Relaxed structures from a DFT study of these cases:
- Sn on Ga's site with added H near the interface of amorphous Al2O3 on β-Ga2O3(-201)
- Sn on Ga's site near the interface of amorphous Al2O3 on β-Ga2O3(-201)

They can include metastable forms and reference structures, such as a clean host or a free molecule. Learned potentials proposed many of the starting structures, and made any amorphous part.

A periodic cell (Al48Ga59O162Sn, charge +3), relaxed in r2SCAN:
270
Lattice="10.5862 0 0 0.3246 10.5813 0 0 0 25.3893" pbc="T T T"
Al 0.454 9.934 0.037
Ga 5.952 8.688 0.138
Ga 3.669 6.662 0.216
Ga 7.823 0.149 0.439
Ga 9.874 2.254 0.354
Ga 1.687 4.231 0.462
O 3.379 4.859 0.812
O 5.446 6.94 0.778
O 7.604 9.067 1.025
O 0.982 2.661 1.083
O 0.396 5.513 1.072
O 4.756 9.96 1.101
O 9.586 0.469 1.178
O 3.876 1.916 1.243
O 6.202 4.022 1.156
O 8.383 6.135 1.162
O 6.649 1.44 1.263
O 2.604 7.701 1.278
O 10.486 8.492 1.301
O 1.842 10.431 1.311
O 8.807 3.392 1.403
Ga 6.468 5.879 2.014
Ga 4.339 3.763 2.087
Ga 2.076 1.604 2.24
Ga 1.037 7.188 2.249
Ga 8.696 8.021 2.188
Ga 3.205 9.281 2.178
Ga 5.065 0.8 2.432
Ga 7.268 2.903 2.491
Ga 9.383 4.952 2.486
Ga 10.843 10.116 2.635
O 4.936 5.321 3.116
O 7.115 7.367 3.143
O 2.758 3.221 3.154
O 3.315 0.387 3.298
O 5.502 2.535 3.334
O 9.895 6.72 3.257
O 7.663 4.645 3.355
O 2.076 6.035 3.423
O 4.287 8.191 3.412
O 1.492 8.834 3.402
O 9.258 9.448 3.447
O 0.629 1.08 3.488
O 6.46 10.255 3.498
O 8.33 1.769 3.593
O 10.523 3.93 3.566
Ga 3.783 6.503 3.965
Ga 5.985 8.541 4.018
Ga 1.659 4.364 4.074
Ga 7.795 0.104 4.153
Ga 10.011 2.268 4.154
Ga 9.763 6.885 5.132
Ga 3.201 0.521 5.16
Ga 5.386 2.65 5.198
Ga 7.571 4.771 5.21
Ga 1.389 8.957 5.246
O 4.904 0.959 5.713
O 7.085 3.083 5.747
O 9.276 5.209 5.727
O 0.86 7.28 5.738
O 3.075 9.43 5.75
O 4.231 3.848 5.934
O 1.5 4.494 5.936
O 6.414 5.969 5.932
O 3.671 6.609 5.866
O 8.612 8.061 5.935
O 5.867 8.712 5.895
O 7.695 0.263 5.99
O 2.069 1.721 5.957
O 9.88 2.395 5.997
O 10.8 10.172 5.969
Ga 4.863 5.387 6.934
Ga 7.058 7.496 6.949
Ga 4.107 8.351 6.942
Ga 0.509 1.142 6.977
Ga 8.12 2.029 7.007
Ga 2.687 3.255 6.965
Ga 10.303 4.148 6.987
Ga 1.908 6.237 6.952
Ga 9.237 9.597 6.973
Ga 6.265 10.483 6.966
O 9.33 0.779 7.997
O 6.561 1.443 7.997
O 0.933 2.906 7.993
O 8.746 3.573 8.011
O 3.118 5.026 7.98
O 0.366 5.665 8.015
O 5.286 7.123 7.972
O 2.536 7.776 7.968
O 7.469 9.229 7.981
O 4.727 9.89 7.975
O 1.547 0.077 8.211
O 3.728 2.202 8.209
O 5.896 4.332 8.213
O 8.086 6.432 8.207
O 10.27 8.535 8.208
Ga 3.251 0.509 8.737
Ga 1.383 8.973 8.743
Ga 5.42 2.646 8.764
Ga 7.59 4.764 8.782
Ga 9.78 6.859 8.767
Ga 9.211 0.911 9.848
Ga 0.804 3.044 9.846
Ga 3.006 5.144 9.831
Ga 5.19 7.253 9.833
Ga 7.364 9.363 9.839
O 0.318 1.362 10.416
O 2.501 3.478 10.429
O 6.875 7.688 10.429
O 9.049 9.813 10.419
O 4.679 5.595 10.46
O 3.132 0.638 10.605
O 8.053 2.115 10.617
O 5.314 2.772 10.634
O 10.226 4.238 10.622
O 9.682 7 10.643
O 4.025 8.45 10.599
O 1.257 9.091 10.613
O 6.202 10.578 10.587
O 7.493 4.896 10.656
O 1.89 6.292 10.757
Ga 1.36 0.28 11.617
Ga 6.505 1.52 11.62
Ga 3.555 2.356 11.599
Ga 8.684 3.646 11.642
Ga 5.77 4.515 11.645
Ga 2.463 7.923 11.615
Ga 4.667 9.988 11.6
Ga 0.231 5.774 11.654
Ga 7.909 6.636 11.7
Ga 10.094 8.739 11.652
O 2.016 1.799 12.642
O 4.2 3.899 12.65
O 10.726 10.274 12.639
O 4.747 1.167 12.692
O 6.948 3.298 12.723
O 6.347 6.052 12.704
O 8.554 8.168 12.675
O 2.887 9.623 12.651
O 7.527 0.458 12.836
O 9.701 2.563 12.839
O 9.128 5.415 12.767
O 0.709 7.517 12.781
O 5.722 8.951 12.823
O 1.211 4.628 12.865
O 3.53 6.976 12.956
Ga 9.223 0.882 13.348
Ga 0.801 2.915 13.406
Sn 2.976 5.183 13.435
Ga 7.406 9.364 13.413
Ga 5.268 7.317 13.46
Al 2.802 9.73 14.424
Al 4.676 1.21 14.493
Al 6.893 3.378 14.519
Al 9.153 5.483 14.594
Al 0.553 7.65 14.59
O 4.461 10.156 14.944
O 6.299 1.761 14.998
O 8.547 3.865 15.089
O 0.213 5.968 15.121
O 2.166 8.229 15.148
O 1.308 0.242 15.156
O 9.09 0.983 15.192
O 0.755 2.923 15.237
O 5.657 4.518 15.222
O 8.028 6.667 15.324
O 5.353 7.371 15.308
O 7.274 9.493 15.258
O 3.537 2.317 15.352
O 2.913 5.077 15.36
O 9.989 8.756 15.4
Al 6.444 6.066 15.928
Al 1.871 1.714 16.017
Al 7.318 0.67 16.094
Al 9.641 2.723 16.225
Al 4.102 3.856 16.156
Al 5.576 9.052 16.163
Al 10.504 10.351 16.174
Al 8.467 8.287 16.426
Al 1.334 5.149 16.501
Al 2.351 8.304 16.947
O 5.673 0.127 17.09
O 0.112 1.367 17.134
O 7.972 2.23 17.101
O 10.471 4.171 17.21
O 8.736 10.188 17.235
O 6.754 8.072 17.34
O 3.957 9.045 17.253
O 6.93 5.238 17.403
O 1.524 6.776 17.364
O 2.65 4.139 17.451
O 1.041 9.439 17.472
O 2.618 1.032 17.555
O 5.105 3.489 17.718
O 9.321 7.194 17.715
Al 4.104 0.13 17.918
Al 6.99 3.412 18.108
Al 1.093 0.423 18.278
Al 8.206 5.949 18.373
Al 0.343 7.42 18.685
Al 7.765 0.512 18.767
Al 3.8 4.108 18.758
Al 10.203 4.107 18.943
O 8.452 4.256 19.008
Al 6.608 8.267 19.112
O 6.633 1.903 19.207
O 10.69 5.759 19.57
O 4.355 0.441 19.67
O 4.154 5.564 19.672
O 7.474 6.812 19.73
O 2.056 7.905 19.654
O 4.899 8.34 19.709
O 7.531 9.634 19.707
O 9.12 0.703 19.891
O 0.447 2.876 19.884
O 10.254 8.612 19.932
O 1.101 0.17 19.962
O 3.469 2.932 20.032
Al 3.58 7.178 20.117
Al 5.18 2.052 20.294
Al 1.921 3.083 20.846
Al 4.406 9.709 20.803
Al 10.527 1.295 20.936
Al 1.214 9.093 20.907
Al 8.99 9.613 20.916
O 5.792 3.713 20.965
Al 5.012 5.307 21.346
Al 0.312 5.824 21.32
Al 7.967 6.497 21.404
O 1.651 4.672 21.688
O 9.224 5.248 21.847
O 4.069 6.869 21.804
O 2.897 9.441 21.772
O 8.62 8.047 21.943
O 10.566 10.245 21.924
O 5.366 1.475 21.989
O 1.537 1.821 21.968
O 0.865 7.358 21.997
O 6.389 6.239 22.086
O 5.538 9.312 22.087
O 9.466 2.211 22.225
O 7.794 0.006 22.308
Al 6.133 0.072 22.758
Al 5.588 3.13 22.778
O 4.279 4.403 22.764
Al 5.462 7.643 22.837
Al 8.868 3.748 22.904
Al 9.237 0.649 23.245
Al 2.641 4.761 23.189
O 7.174 3.691 23.493
Al 3.092 9.414 23.572
Al 1.729 1.717 23.702
Al 0.967 7.375 23.745
Al 8.62 8.267 23.715
O 6.903 7.961 23.998
O 3.045 0.532 24.109
O 2.052 3.406 24.16
O 2.187 6.145 24.208
O 9.857 7.023 24.242
O 4.258 8.162 24.194
O 1.509 8.959 24.258
O 0.218 1.028 24.355
O 5.261 2.403 24.421
O 9.741 4.131 24.409
O 9.395 9.722 24.401
O 6.191 10.499 24.509
O 8.251 1.665 24.675
Al 4.471 0.956 25.169
Al 6.816 2.872 25.166
Al 9.579 5.64 25.307

A periodic cell (Al48Ga59O162Sn, net moment 1 μB), relaxed in r2SCAN:
270
Lattice="10.5862 0 0 0.3246 10.5813 0 0 0 25.3893" pbc="T T T"
Al 0.459 9.929 0.03
Ga 5.969 8.676 0.129
Ga 3.681 6.652 0.219
Ga 9.878 2.248 0.348
Ga 7.827 0.139 0.42
Ga 1.692 4.229 0.45
O 3.381 4.851 0.82
O 5.45 6.936 0.784
O 7.606 9.071 1.035
O 0.984 2.664 1.085
O 0.4 5.51 1.069
O 4.765 9.948 1.101
O 9.59 0.464 1.179
O 3.882 1.906 1.237
O 6.207 4.015 1.157
O 8.39 6.129 1.158
O 6.653 1.43 1.261
O 2.611 7.689 1.278
O 10.491 8.487 1.303
O 1.849 10.425 1.31
O 8.812 3.383 1.402
Ga 6.461 5.877 2.019
Ga 4.345 3.757 2.085
Ga 2.082 1.595 2.229
Ga 1.043 7.181 2.241
Ga 8.695 8.018 2.181
Ga 3.215 9.27 2.164
Ga 5.071 0.788 2.418
Ga 7.274 2.894 2.48
Ga 9.386 4.942 2.474
Ga 10.847 10.107 2.627
O 4.944 5.303 3.126
O 2.767 3.206 3.158
O 7.127 7.353 3.151
O 3.32 0.379 3.293
O 5.508 2.521 3.329
O 9.901 6.711 3.252
O 7.672 4.634 3.352
O 2.079 6.026 3.42
O 4.293 8.182 3.409
O 1.496 8.827 3.4
O 9.265 9.438 3.45
O 0.635 1.071 3.484
O 6.461 10.249 3.501
O 8.333 1.76 3.59
O 10.528 3.924 3.562
Ga 3.79 6.491 3.952
Ga 5.993 8.528 4.009
Ga 7.801 0.095 4.145
Ga 10.016 2.26 4.143
Ga 1.666 4.354 4.066
Ga 9.76 6.885 5.123
Ga 3.2 0.523 5.15
Ga 5.384 2.651 5.187
Ga 7.568 4.772 5.202
Ga 1.389 8.956 5.241
O 4.902 0.96 5.708
O 7.082 3.084 5.743
O 9.274 5.21 5.722
O 0.856 7.28 5.735
O 3.074 9.433 5.746
O 4.229 3.847 5.929
O 1.499 4.491 5.93
O 6.415 5.968 5.932
O 3.672 6.609 5.859
O 8.613 8.059 5.935
O 5.87 8.71 5.89
O 7.697 0.259 5.984
O 2.068 1.721 5.952
O 9.88 2.392 5.989
O 10.801 10.17 5.969
Ga 4.862 5.386 6.931
Ga 1.908 6.236 6.946
Ga 7.061 7.492 6.948
Ga 4.108 8.352 6.934
Ga 0.511 1.139 6.974
Ga 8.119 2.027 6.998
Ga 2.687 3.255 6.963
Ga 10.3 4.147 6.979
Ga 9.24 9.592 6.971
Ga 6.266 10.481 6.958
O 9.33 0.778 7.993
O 6.563 1.44 7.987
O 0.93 2.906 7.987
O 8.744 3.571 8.003
O 3.117 5.027 7.976
O 0.364 5.663 8.006
O 5.287 7.125 7.968
O 2.536 7.778 7.957
O 7.47 9.229 7.979
O 4.729 9.892 7.967
O 1.551 0.074 8.206
O 3.73 2.199 8.2
O 5.897 4.33 8.205
O 8.09 6.428 8.205
O 10.274 8.53 8.207
Ga 3.253 0.507 8.741
Ga 1.386 8.971 8.748
Ga 5.422 2.643 8.76
Ga 7.589 4.761 8.785
Ga 9.783 6.855 8.774
Ga 9.209 0.916 9.846
Ga 0.797 3.059 9.843
Ga 2.991 5.163 9.835
Ga 5.179 7.267 9.832
Ga 7.358 9.369 9.839
O 0.316 1.372 10.407
O 2.495 3.489 10.418
O 6.869 7.693 10.422
O 9.046 9.818 10.414
O 4.67 5.606 10.456
O 5.875 0.004 10.585
O 3.131 0.653 10.604
O 8.053 2.12 10.615
O 5.32 2.768 10.623
O 10.212 4.252 10.611
O 9.668 7.008 10.646
O 4.017 8.479 10.58
O 1.249 9.108 10.614
O 7.483 4.899 10.657
O 1.857 6.332 10.711
Ga 1.353 0.298 11.623
Ga 6.502 1.527 11.622
Ga 3.551 2.37 11.603
Ga 8.681 3.655 11.647
Ga 2.457 7.938 11.61
Ga 4.662 10.001 11.61
Ga 5.759 4.519 11.652
Ga 0.231 5.786 11.659
Ga 7.899 6.646 11.704
Ga 10.086 8.75 11.661
O 2.006 1.815 12.637
O 4.223 3.869 12.645
O 10.714 10.29 12.636
O 4.745 1.158 12.695
O 6.957 3.297 12.725
O 6.34 6.063 12.701
O 8.542 8.181 12.675
O 2.873 9.651 12.65
O 7.528 0.464 12.834
O 9.707 2.572 12.834
O 9.114 5.427 12.766
O 0.684 7.54 12.787
O 5.723 8.954 12.817
O 1.201 4.655 12.861
O 3.507 7.04 12.951
Ga 9.22 0.898 13.358
Ga 0.806 2.948 13.408
Ga 7.398 9.376 13.424
Sn 3.002 5.197 13.466
Ga 5.247 7.323 13.462
Al 2.783 9.737 14.426
Al 4.661 1.213 14.5
Al 6.886 3.38 14.523
Al 9.143 5.496 14.592
Al 0.542 7.656 14.6
O 4.443 10.155 14.935
O 6.287 1.762 14.995
O 1.294 0.259 15.147
O 8.543 3.877 15.072
O 0.195 5.979 15.129
O 9.083 0.992 15.196
O 0.742 2.933 15.241
O 5.655 4.518 15.224
O 2.148 8.243 15.164
O 8.014 6.675 15.322
O 5.347 7.379 15.315
O 7.264 9.499 15.264
O 3.524 2.322 15.363
O 2.905 5.101 15.425
O 9.974 8.766 15.407
Al 6.434 6.065 15.928
Al 1.851 1.72 16.03
Al 7.294 0.683 16.124
Al 9.626 2.737 16.221
Al 4.081 3.866 16.172
Al 5.558 9.06 16.169
Al 10.492 10.364 16.186
Al 8.452 8.298 16.438
Al 1.325 5.157 16.523
Al 2.33 8.315 16.97
O 5.634 0.134 17.064
O 0.104 1.383 17.135
O 7.96 2.268 17.068
O 10.445 4.182 17.209
O 8.715 10.211 17.246
O 6.744 8.085 17.347
O 3.943 9.046 17.259
O 6.925 5.241 17.402
O 1.493 6.789 17.373
O 2.6 4.117 17.495
O 1.032 9.465 17.459
O 2.602 1.033 17.558
O 5.08 3.513 17.709
O 9.303 7.191 17.714
Al 4.087 0.135 17.926
Al 6.973 3.4 18.114
Al 1.07 0.431 18.3
Al 8.203 5.939 18.373
Al 0.317 7.421 18.71
Al 7.788 0.526 18.832
Al 3.784 4.1 18.77
Al 10.199 4.094 18.947
O 8.447 4.25 19.01
Al 6.617 8.264 19.122
O 6.621 1.902 19.177
O 10.693 5.739 19.569
O 2.093 7.903 19.639
O 4.365 0.433 19.674
O 4.157 5.555 19.679
O 7.472 6.8 19.729
O 4.912 8.332 19.718
O 7.536 9.625 19.717
O 9.14 0.681 19.896
O 0.455 2.863 19.875
O 10.29 8.583 19.934
O 1.163 0.166 19.968
O 3.48 2.918 20.04
Al 3.596 7.171 20.131
Al 5.211 2.053 20.291
Al 1.927 3.055 20.843
Al 4.407 9.705 20.806
Al 10.52 1.264 20.916
Al 1.223 9.098 20.865
Al 9.047 9.597 20.88
O 5.809 3.712 20.974
Al 0.321 5.814 21.319
Al 5.025 5.292 21.352
Al 7.981 6.487 21.403
O 1.658 4.65 21.683
O 9.235 5.23 21.843
O 4.083 6.855 21.813
O 2.91 9.419 21.778
O 8.638 8.024 21.934
O 10.594 10.23 21.93
O 5.394 1.465 21.985
O 1.56 1.808 21.972
O 0.9 7.319 22.008
O 6.403 6.23 22.085
O 5.543 9.307 22.089
O 9.487 2.201 22.241
O 8.139 10.544 22.321
Al 6.157 0.059 22.754
Al 5.605 3.126 22.771
O 4.288 4.401 22.776
Al 5.48 7.635 22.836
Al 8.887 3.726 22.902
Al 9.254 0.639 23.224
Al 2.647 4.75 23.182
O 7.19 3.696 23.496
Al 3.101 9.402 23.568
Al 1.736 1.708 23.694
Al 0.977 7.362 23.742
Al 8.623 8.278 23.685
O 6.914 7.953 23.999
O 3.055 0.522 24.109
O 2.062 3.396 24.16
O 2.192 6.125 24.219
O 9.864 7.029 24.243
O 4.266 8.151 24.195
O 1.522 8.945 24.265
O 0.233 1.017 24.365
O 5.271 2.409 24.414
O 9.757 4.135 24.407
O 9.409 9.717 24.406
O 6.201 10.489 24.507
O 8.258 1.661 24.676
Al 4.491 0.962 25.151
Al 6.82 2.872 25.153
Al 9.583 5.644 25.298

A periodic cell (Al48Ga59O162Sn, charge +1), relaxed in r2SCAN:
270
Lattice="10.5862 0 0 0.3246 10.5813 0 0 0 25.3893" pbc="T T T"
Al 0.458 9.932 0.03
Ga 5.97 8.677 0.13
Ga 3.68 6.655 0.217
Ga 9.879 2.252 0.349
Ga 7.827 0.14 0.421
Ga 1.69 4.232 0.446
O 3.378 4.854 0.828
O 5.447 6.939 0.793
O 7.602 9.075 1.045
O 0.983 2.67 1.094
O 0.397 5.513 1.077
O 4.764 9.948 1.107
O 9.59 0.466 1.183
O 3.881 1.908 1.242
O 6.207 4.016 1.162
O 8.388 6.132 1.165
O 6.652 1.429 1.269
O 2.612 7.687 1.287
O 10.489 8.488 1.31
O 1.849 10.427 1.315
O 8.817 3.382 1.415
Ga 6.46 5.879 2.02
Ga 4.343 3.758 2.086
Ga 2.081 1.597 2.23
Ga 1.041 7.181 2.239
Ga 8.694 8.019 2.183
Ga 3.215 9.272 2.162
Ga 5.073 0.788 2.416
Ga 7.273 2.894 2.479
Ga 9.387 4.942 2.475
Ga 10.846 10.109 2.627
O 4.945 5.303 3.135
O 2.77 3.204 3.171
O 7.127 7.353 3.161
O 3.321 0.38 3.298
O 5.509 2.522 3.335
O 9.899 6.712 3.258
O 7.672 4.634 3.359
O 2.073 6.031 3.434
O 4.287 8.188 3.424
O 1.494 8.828 3.405
O 0.635 1.07 3.494
O 9.266 9.439 3.46
O 6.455 10.254 3.517
O 8.327 1.766 3.605
O 10.524 3.931 3.578
Ga 3.788 6.493 3.948
Ga 5.991 8.53 4.007
Ga 7.799 0.096 4.145
Ga 10.014 2.261 4.141
Ga 1.664 4.355 4.065
Ga 3.199 0.52 5.148
Ga 9.76 6.886 5.122
Ga 5.385 2.649 5.186
Ga 7.569 4.771 5.201
Ga 1.386 8.957 5.238
O 4.895 0.965 5.726
O 9.27 5.217 5.739
O 7.076 3.09 5.76
O 0.85 7.287 5.751
O 3.066 9.438 5.764
O 4.233 3.842 5.944
O 1.501 4.492 5.937
O 6.418 5.963 5.945
O 3.67 6.607 5.866
O 8.614 8.057 5.945
O 5.866 8.709 5.896
O 7.693 0.261 5.99
O 2.071 1.716 5.965
O 9.88 2.394 5.994
O 10.801 10.169 5.98
Ga 4.863 5.385 6.93
Ga 1.909 6.236 6.943
Ga 7.059 7.494 6.946
Ga 4.107 8.349 6.932
Ga 0.509 1.139 6.972
Ga 8.118 2.028 6.998
Ga 2.688 3.252 6.963
Ga 10.303 4.147 6.978
Ga 9.236 9.594 6.969
Ga 6.263 10.48 6.959
O 9.327 0.781 7.997
O 6.563 1.439 8.002
O 0.931 2.907 7.993
O 8.748 3.569 8.014
O 3.116 5.027 7.981
O 0.368 5.661 8.02
O 5.284 7.123 7.974
O 2.537 7.772 7.973
O 7.466 9.23 7.983
O 4.729 9.886 7.98
O 1.544 0.079 8.218
O 3.724 2.203 8.218
O 5.893 4.333 8.221
O 8.084 6.433 8.215
O 10.268 8.537 8.215
Ga 3.251 0.506 8.734
Ga 1.383 8.972 8.739
Ga 5.42 2.643 8.761
Ga 7.59 4.762 8.777
Ga 9.781 6.858 8.762
Ga 9.202 0.919 9.845
Ga 0.796 3.052 9.842
Ga 2.997 5.153 9.828
Ga 5.181 7.262 9.83
Ga 7.354 9.374 9.837
O 0.309 1.371 10.413
O 2.492 3.488 10.426
O 6.867 7.697 10.426
O 9.04 9.822 10.417
O 4.67 5.604 10.46
O 5.868 0.006 10.59
O 3.127 0.641 10.605
O 8.044 2.123 10.618
O 5.308 2.778 10.634
O 10.22 4.245 10.623
O 9.678 7.008 10.641
O 4.018 8.457 10.604
O 1.251 9.095 10.611
O 7.487 4.901 10.654
O 1.883 6.302 10.758
Ga 1.352 0.288 11.614
Ga 6.497 1.528 11.628
Ga 3.548 2.364 11.595
Ga 8.677 3.653 11.645
Ga 5.763 4.523 11.643
Ga 2.454 7.932 11.623
Ga 4.66 9.995 11.608
Ga 0.224 5.783 11.658
Ga 7.901 6.647 11.695
Ga 10.086 8.748 11.65
O 2.006 1.811 12.629
O 4.19 3.91 12.643
O 10.716 10.283 12.63
O 4.737 1.175 12.694
O 6.94 3.307 12.723
O 6.337 6.064 12.694
O 8.545 8.179 12.668
O 2.874 9.629 12.652
O 7.525 0.46 12.831
O 9.699 2.565 12.829
O 9.121 5.429 12.759
O 0.701 7.529 12.788
O 5.723 8.952 12.817
O 1.209 4.634 12.861
O 3.526 6.98 12.956
Ga 9.217 0.887 13.358
Ga 0.795 2.922 13.409
Sn 2.971 5.189 13.447
Ga 7.402 9.372 13.427
Ga 5.263 7.325 13.468
Al 2.783 9.742 14.431
Al 4.661 1.217 14.504
Al 6.885 3.389 14.529
Al 9.141 5.504 14.59
Al 0.543 7.665 14.607
O 4.444 10.158 14.924
O 6.287 1.77 14.988
O 1.294 0.271 15.131
O 8.546 3.884 15.06
O 0.201 5.979 15.113
O 9.083 0.993 15.19
O 0.747 2.944 15.233
O 5.648 4.536 15.211
O 2.153 8.244 15.161
O 3.521 2.334 15.346
O 8.011 6.683 15.309
O 5.339 7.38 15.31
O 7.261 9.501 15.262
O 2.905 5.095 15.368
O 9.971 8.771 15.403
Al 6.438 6.08 15.938
Al 1.849 1.723 16.027
Al 7.289 0.693 16.128
Al 9.624 2.744 16.222
Al 4.09 3.868 16.166
Al 5.555 9.068 16.171
Al 10.485 10.369 16.19
Al 8.452 8.304 16.445
Al 1.318 5.164 16.516
O 7.957 2.281 17.049
Al 2.328 8.324 16.978
O 5.629 0.142 17.053
O 0.106 1.393 17.125
O 10.454 4.184 17.206
O 8.712 10.216 17.243
O 6.739 8.081 17.341
O 3.943 9.056 17.252
O 6.932 5.241 17.398
O 1.489 6.793 17.357
O 1.033 9.481 17.448
O 2.632 4.153 17.456
O 2.602 1.044 17.552
O 5.087 3.512 17.697
O 9.303 7.19 17.709
Al 4.086 0.143 17.929
Al 6.976 3.398 18.115
Al 1.069 0.444 18.302
Al 8.208 5.936 18.377
Al 0.318 7.415 18.715
Al 7.787 0.518 18.844
Al 3.794 4.108 18.761
Al 10.202 4.09 18.948
O 8.451 4.244 19.004
Al 6.614 8.258 19.125
O 6.623 1.898 19.169
O 10.694 5.736 19.566
O 2.091 7.901 19.622
O 4.366 0.436 19.672
O 4.16 5.561 19.67
O 7.472 6.796 19.729
O 4.909 8.335 19.714
O 7.537 9.617 19.716
O 9.145 0.678 19.895
O 0.463 2.857 19.864
O 10.291 8.581 19.931
O 1.167 0.164 19.965
O 3.477 2.922 20.02
Al 3.595 7.174 20.13
Al 5.213 2.054 20.289
Al 1.931 3.054 20.84
Al 4.408 9.707 20.807
Al 10.524 1.261 20.919
Al 1.224 9.097 20.864
Al 9.05 9.592 20.886
O 5.808 3.712 20.964
Al 5.025 5.292 21.349
Al 0.321 5.811 21.319
Al 7.981 6.485 21.406
O 1.658 4.648 21.679
O 9.236 5.228 21.843
O 4.082 6.854 21.811
O 2.91 9.415 21.775
O 8.64 8.022 21.935
O 10.596 10.228 21.931
O 5.395 1.465 21.983
O 1.562 1.808 21.969
O 0.904 7.318 22.004
O 6.402 6.23 22.085
O 5.542 9.307 22.09
O 9.49 2.2 22.241
O 8.14 10.543 22.321
Al 6.157 0.059 22.755
Al 5.604 3.126 22.768
O 4.286 4.397 22.769
Al 5.48 7.634 22.837
Al 8.888 3.725 22.904
Al 9.254 0.64 23.225
Al 2.647 4.749 23.18
O 7.189 3.696 23.493
Al 3.1 9.4 23.567
Al 1.736 1.708 23.692
Al 0.977 7.362 23.74
Al 8.623 8.279 23.686
O 6.914 7.953 24.002
O 3.054 0.52 24.109
O 2.061 3.396 24.16
O 2.189 6.122 24.222
O 9.864 7.03 24.244
O 4.264 8.148 24.197
O 1.522 8.944 24.267
O 0.233 1.019 24.367
O 5.269 2.411 24.414
O 9.754 4.134 24.415
O 9.406 9.719 24.41
O 6.2 10.49 24.51
O 8.256 1.665 24.682
Al 4.488 0.964 25.149
Al 6.818 2.875 25.149
Al 9.581 5.647 25.3
